Simulation summary

the reaction iPr-amd* → CH3CH(CH3)NC(CH2)NCH(CH3)CH3* + H* on Al/Cu-terminated η2-CuAl(001) (axes b < c < a), iPr-amd: N,N'-diisopropylacetamidinate
functional: RPBE//rev-vdW-DF2
remark: not checked against measurements
reaction energy with each species adsorbed separately: 0.72 eV

gaseous WPhCl5, name: pentachloro(phenyl)tungsten
functional: binary-encounter-Bethe (BEB) theory on G0W0 levels//ωB97X-D3(BJ)
remark: not checked against measurements
electron-impact ionization rate constant (Maxwellian EEDF, Te = 2 eV): 9.7e-16 m³/s
electron-impact ionization rate constant (Maxwellian EEDF, Te = 3 eV): 8e-15 m³/s
electron-impact ionization rate constant (Maxwellian EEDF, Te = 5 eV): 5.2e-14 m³/s
electron-impact ionization rate constant (Maxwellian EEDF, Te = 10 eV): 2.7e-13 m³/s

2H-MoSe2 (P63/mmc), Ba_Mo center
functional: HSE06 hybrid DFT
shortest Ba–Se separation, defect charge +1: 2.80 Å
off-center displacement of Ba (charge state +1): 0.69 Å
shortest Ba–Se separation, defect charge 0: 2.83 Å
off-center displacement of Ba (charge state 0): 0.53 Å
shortest Ba–Se separation, defect charge -1: 2.85 Å
off-center displacement of Ba (charge state -1): 0.32 Å

the gas-phase dissociation LaCl3(NMe3)⁻ → LaCl2(NMe3)⁻ + Cl
functional: ωB97M-V//ωB97X-D3(BJ)
remark: not checked against measurements; a ground state's spin is unsure
0 K dissociation energy: 5.60 eV

reactant complex of the gas-phase protolysis Rh(C2H4)2Cp + CH3C(O)OH → Rh(CH3C(O)O)(C2H4)2 + CpH, singlet
functional: r2SCAN-D4//ωB97X-D3(BJ)
remark: not checked against measurements
H_rel (298 K, separated reactants as zero): -36.0 kJ mol⁻¹

monoclinic Ga2O3, Sn_Ga-V_Ga associate, charge -1, spin 1/2, on the Ga site with 4 O at a mean 1.84 Å and the Ga site with 4 O at a mean 1.84 Å, about Cs symmetry, nucleus: Sn with 6 O at 2.02 to 2.06 Å, part of the defect, 3.71 Å from the atom with the most spin
functional: HSE06 hybrid DFT
remark: this charge is never the stable one
spin density integrated over the atom's Voronoi cell: 0.000 electrons

H abstraction from CH3CH(CH3)OH* forming CH3C(CH3)OH* and H* on Ru(0001) functionalized with 2.5 acac per nm², 1.59 nm² cell, acac: acetylacetonate
functional: harmonic transition-state theory on RPBE//rev-vdW-DF2
remark: the barrier may be too high, as the path starts above the reactants' lowest state; may be too fast, as any rise to the separated fragments isn't counted; the reactant is unbound in this method, so this means little
log10 of the forward rate constant in s⁻¹ at 200 °C: 1.6
log10 of the forward rate constant in s⁻¹ at 300 °C: 3.6
log10 of the forward rate constant in s⁻¹ at 400 °C: 5.0

Re(0001) with 3.8 Cl/nm² on the terrace, etch step *ReCl2 + *Cl → ReCl3(g) (the Re is an adatom, and takes Cl from the terrace), 1.05 nm² cell
functional: RPBE//r2SCAN+rVV10
remark: not checked against measurements
energy of reaction to the adsorbed products, desorption energy not included: 0.52 eV

bare alpha-Al2O3 (0001), surface O atom (bonded to 2 Al, and to B of the adsorbate; 0.3 Å above the adsorbate-free surface's top heavy atom) beside the adsorbed product of the step BCl3 → BCl2* + Cl*, coverage 0.73 per nm²
functional: r2SCAN+rVV10
remark: the product may have lower forms
shortest O–Al bond length: 1.84 Å
maximum bond distance r_max(O–Al): 2.08 Å
surface–adsorbate O–B bond length: 1.33 Å

Pb substituting for Al at the Σ7 (321)[-111] symmetric tilt grain boundary in fcc Al, one Pb atom per 0.30 nm² of boundary, pulled along its normal at 0 K with the lateral lattice held, 52-site bicrystal 4.9 Å across at its narrowest with boundaries 14 Å apart
functional: r2SCAN meta-GGA
remark: not checked against measurements; a rearranged structure's, as it gave way in part first, so it may depend much on the loading steps; usually a few % past an instability
ideal tensile strength (ITS, max. normal stress): 6.3 GPa

bilayer of PtSSe (S-Pt-Se from the bottom) on PtSSe (Se-Pt-S from the bottom) sliding from AcB CaB to AcB AbC stacking, sites lettered from the bottom, anions in capitals
functional: r2SCAN+rVV10
remark: not checked against measurements
Frenkel-Kontorova shear soliton energy: 0.947 eV/nm
line energy of a tensile domain wall in the Frenkel-Kontorova model: 1.569 eV/nm
tensile domain wall thickness in the FK model: 5.02 nm

4H-SiC (P63mc), Ga_Si-V_Si associate, on the hexagonal site of Si and the hexagonal site of Si, net spin 1 μB at charge 0 and 2 μB at charge -1, in a metastable form at charge -1
functional: HISS
remark: the same atoms are lower as another defect; may be a broken-symmetry spin state; the spin is unsure; the pair isn't bound at some charges; such values missed their lab check
vertical emission energy for radiative electron capture at charge state 0: 2.44 eV
E_abs for electron photoemission to the conduction band from q = -1 (vertical): 3.20 eV
classical (Franck-Condon) emission energy for radiative hole capture at charge -1: 0.48 eV
vertical optical ionization energy, hole to the valence band, initial charge state 0: 1.24 eV

F diffusion along the coincidence interface of W(110) with N-terminated TiN(111), matched at 14:13 surface cells, rotated by 0.8°, TiN strained by 0.8% and -2.2%
functional: RPBE
remark: the same calculation in r2SCAN missed its lab check; an idealized interface; metastable, as the host can rebuild around the defect
energy of interstitial F above the most favourable F configuration there: 1.51 eV

replacement of H2O in [SnCl2(H2O)] by Cl⁻ to form [SnCl3]⁻ in aqueous solution
functional: PBE0-D3(BJ)/SMD//B3LYP-D4 with no outer waters
remark: the same calculation in ωB97M-V/SMD missed its lab check; the method's mean absolute error on like measurements is 10.0 log units
log stability constant (log₁₀ K) at 25 °C: 9.7

amorphous phase of In-Ga-Zn-O with 1:2:1 cation stoichiometry, O atom (bonded to 1 In and 3 Zn; 3.35 Å from the defect) at interstitial H (charge -1; as a hydroxyl; nearest metals Zn at 2.3 Å, Ga at 2.6 Å, In at 2.7 Å, In at 2.7 Å and In at 2.8 Å)
functional: HSE06 on r2SCAN geometries
remark: such values missed their lab check; a learned potential made the glass; metals trap two of the electrons, and in HSE06 such forms are almost never as stable as charge +1; includes a lasting rearrangement of the glass
¹⁷O quadrupole coupling constant (C_Q): -2.03 MHz

reaction Rh(acac)(cod)* → Rh(cod)* + acac* on Rh(211), acac: acetylacetonate, cod: 1,5-cyclooctadiene
functional: optB88-vdW//rev-vdW-DF2
remark: the same calculation in rev-vdW-DF2 missed its lab check; the barrier may be too low, as DFT didn't follow the whole path
ETS − EIS, with the adsorbed reactant as initial state: 0.22 eV
transition-state energy relative to the gas-phase reactant: -3.24 eV